Simulation summary

Formula, Space group, System, Method, Remark, Result
α-Al2O3, R-3c, "F on O's site next to Y on Al's site, charge 0, spin 1/2, about C1 symmetry, nucleus: Al with 5 O at 1.78 to 2.11 Å, 2.73 Å from the atom with the most spin", r2SCAN on HSE06 geometries, this charge is never the stable one, aluminum-27 nuclear quadrupole coupling eQV_zz/h -13.2 MHz; site spin magnetisation (Voronoi-cell integration) 0.300 electrons
wurtzite AlN, P6₃mc, "pair made of B at the Al position and Mg at the Al position, charge +1, spin 1, about Cs symmetry, nucleus: Al with 4 N at 1.87 to 1.91 Å, 6.03 Å from the atom with the most spin", hybrid DFT (HSE06), -, aluminum-27 nuclear quadrupole coupling eQV_zz/h 5.72 MHz; asymmetry parameter η 0.07; site spin magnetisation (Voronoi-cell integration) 0.000 electrons; Ns↑ − Ns↓ in the atom's PAW sphere -0.003 electrons; p-orbital spin population in the atom's PAW sphere -0.003 electrons; integrated d spin density inside the atomic PAW sphere 0.005 electrons